Calculated properties

[PBE] Ba3O5Ti [I4/mcm]: unit-cell parameter a = 7.424 angstrom, lattice parameter c = 11.98 angstrom, D_calc = 5.430 g/cm³, avg. NN distance r_NN = 2.245 angstrom, smallest first-neighbour distance of oxygen = 1.827 angstrom, maximum distance from O to its first-shell neighbors = 2.995 angstrom
[PBE] HfNiSi4 [Amm2], external pressure of 4 GPa: unit-cell parameter a = 3.645 angstrom, b = 3.590 angstrom, lattice parameter c = 12.96 angstrom, D_calc = 6.845 g/cm³, avg. NN distance r_NN = 2.482 angstrom, average nearest-neighbor distance at the 10-coordinate Hf site = 2.756 angstrom